Calculated properties

## HfSi3O8 [P2], -0.75% biaxial strain in the (001) plane
PET-OMat-S (machine-learned potential) results
volume per atom: 8.8 Å3/atom

## Ba2BiNbO6 [Amm2]
MACE-MPA-0 (machine-learned potential) results
remark: without LO-TO splitting
highest Γ-point phonon frequency: 705 cm⁻¹

## Fe2Co3Ag3 [P4mm]
EAM (force field) results
volume per atom: 13.7 Å3/atom

## 19H-silicon carbide, +2.4% equibiaxial strain in (0001)
r2SCAN results
calculated band gap: 2.22 eV
measured: unstrained SiC (4H, P63mc): band gap 3.26 eV (indirect)